## heavily doped AlAs (F-43m) with 3.12% substitution of As by Si ([Si] = 6.8×10²⁰ cm⁻³), periodically repeated neutral dopants, lattice constants fixed at the undoped r2SCAN values, no SOC
r²SCAN results
remark: not checked against measurements
Fermi level position below the valence band maximum: 0.118 eV
ε_c − ε_F: 1.802 eV

## heavily doped ZnSe (F-43m) with 3.12% substitution of Se by N ([N] = 6.9×10²⁰ cm⁻³), periodically repeated neutral dopants, lattice constants fixed at the undoped r2SCAN values, no SOC
LAK on r2SCAN geometries results
remark: not checked against measurements
energy of the VBM above the Fermi level for the undoped host at the same hole concentration, assuming rigid bands: 0.141 eV
rigid-band DOS at E_F of the host at the same p-type carrier concentration: 7.4e+21 per eV per cm³

## Be-substituted cubic BN (F-43m) ([Be] = 2.7×10²¹ cm⁻³, 3.12% of B sites), periodically repeated neutral dopants, lattice constants fixed at the undoped r2SCAN values, no SOC
TASK on r2SCAN geometries results
remark: not checked against measurements
Fermi energy below the valence band edge for jellium doping of the pure host to the same hole density: 0.327 eV

## heavily doped AlAs (F-43m) with 3.12% substitution of Al by Mg ([Mg] = 6.8×10²⁰ cm⁻³), periodically repeated neutral dopants, lattice constants fixed at the undoped r2SCAN values, no SOC
LAK on r2SCAN geometries results
remark: not checked against measurements
Fermi level position below the valence band maximum: 0.126 eV
ε_c − ε_F: 2.261 eV